* Th3P4-type As4Th3, temperature: 600, bands: hse06, carriers: electrons, doping: 19: AMSET without the carriers' screening of phonons (r²SCAN's bands fitted to HSE06's, with spin-orbit coupling) n-type Seebeck coefficient S (10¹⁹ cm⁻³, 600 K, AMSET) -288 μV K⁻¹, n-type PF_max at 600 K calculated with AMSET 20.1 μW/(cm K²), (S²σ)_max along the best-performing axis (n-type, T = 600 K, AMSET) 20.1 μW/(cm K²), thermoelectric power factor (PF) anisotropy ratio, best/worst axis, with electron doping optimised for the best axis (AMSET, T = 600 K) 1.0, maximum n-type thermoelectric figure of merit at 600 K for an assumed κL 0.74
* Cu3Ga3Ge4Hg2Te16 (P-4, #81), temperature: 600, bands: hse06, carriers: electrons, doping: 19: AMSET without the carriers' screening of phonons (r²SCAN's bands fitted to HSE06's, with spin-orbit coupling) n-type Seebeck coefficient S (10¹⁹ cm⁻³, 600 K, AMSET) -409 μV K⁻¹, n-type PF_max at 600 K calculated with AMSET 15.5 μW/(cm K²), (S²σ)_max along the best-performing axis (n-type, T = 600 K, AMSET) 20.6 μW/(cm K²), thermoelectric power factor (PF) anisotropy ratio, best/worst axis, with electron doping optimised for the best axis (AMSET, T = 600 K) 3.7, maximum n-type thermoelectric figure of merit at 600 K for an assumed κL 0.69
* CaSe2Tl2 (R-3m, #166), temperature: 600, bands: hse06, carriers: electrons, doping: 19: AMSET without the carriers' screening of phonons (r²SCAN's bands fitted to HSE06's, with spin-orbit coupling) n-type Seebeck coefficient S (10¹⁹ cm⁻³, 600 K, AMSET) -482 μV K⁻¹, n-type PF_max at 600 K calculated with AMSET 9.6 μW/(cm K²), (S²σ)_max along the best-performing axis (n-type, T = 600 K, AMSET) 9.7 μW/(cm K²), thermoelectric power factor (PF) anisotropy ratio, best/worst axis, with electron doping optimised for the best axis (AMSET, T = 600 K) 1.0, maximum n-type thermoelectric figure of merit at 600 K for an assumed κL 0.44
* ScSiTe3 (R-3, #148), temperature: 600, bands: hse06, carriers: electrons, doping: 19: AMSET without the carriers' screening of phonons (r²SCAN's bands fitted to HSE06's, with spin-orbit coupling) n-type Seebeck coefficient S (10¹⁹ cm⁻³, 600 K, AMSET) -450 μV K⁻¹, n-type PF_max at 600 K calculated with AMSET 19.0 μW/(cm K²), (S²σ)_max along the best-performing axis (n-type, T = 600 K, AMSET) 28.5 μW/(cm K²), thermoelectric power factor (PF) anisotropy ratio, best/worst axis, with electron doping optimised for the best axis (AMSET, T = 600 K) 305.2, maximum n-type thermoelectric figure of merit at 600 K for an assumed κL 0.81
* MgSb2 (I4_122, #98), temperature: 600, bands: hse06, carriers: electrons, doping: 19: AMSET without the carriers' screening of phonons (r²SCAN's bands fitted to HSE06's, with spin-orbit coupling) n-type Seebeck coefficient S (10¹⁹ cm⁻³, 600 K, AMSET) -374 μV K⁻¹, n-type PF_max at 600 K calculated with AMSET 49.7 μW/(cm K²), (S²σ)_max along the best-performing axis (n-type, T = 600 K, AMSET) 60.2 μW/(cm K²), thermoelectric power factor (PF) anisotropy ratio, best/worst axis, with electron doping optimised for the best axis (AMSET, T = 600 K) 2.1, maximum n-type thermoelectric figure of merit at 600 K for an assumed κL 1.47
* CsInAs4 (C2), temperature: 600, bands: hse06, carriers: electrons, doping: 19: AMSET without the carriers' screening of phonons (r²SCAN's bands fitted to HSE06's, with spin-orbit coupling) n-type Seebeck coefficient S (10¹⁹ cm⁻³, 600 K, AMSET) -350 μV K⁻¹, n-type PF_max at 600 K calculated with AMSET 14.1 μW/(cm K²), (S²σ)_max along the best-performing axis (n-type, T = 600 K, AMSET) 16.3 μW/(cm K²), thermoelectric power factor (PF) anisotropy ratio, best/worst axis, with electron doping optimised for the best axis (AMSET, T = 600 K) 1.5, maximum n-type thermoelectric figure of merit at 600 K for an assumed κL 0.48
* Ag2CuTaTe4 (P-42m, #111), temperature: 600, bands: hse06, carriers: electrons, doping: 19: AMSET without the carriers' screening of phonons (r²SCAN's bands fitted to HSE06's, with spin-orbit coupling) n-type Seebeck coefficient S (10¹⁹ cm⁻³, 600 K, AMSET) -499 μV K⁻¹, n-type PF_max at 600 K calculated with AMSET 17.2 μW/(cm K²), (S²σ)_max along the best-performing axis (n-type, T = 600 K, AMSET) 22.5 μW/(cm K²), thermoelectric power factor (PF) anisotropy ratio, best/worst axis, with electron doping optimised for the best axis (AMSET, T = 600 K) 1.6, maximum n-type thermoelectric figure of merit at 600 K for an assumed κL 0.75
* STe7 (P3_221, #154), temperature: 600, bands: hse06, carriers: electrons, doping: 19: AMSET without the carriers' screening of phonons (r²SCAN's bands fitted to HSE06's, with spin-orbit coupling) n-type Seebeck coefficient S (10¹⁹ cm⁻³, 600 K, AMSET) -248 μV K⁻¹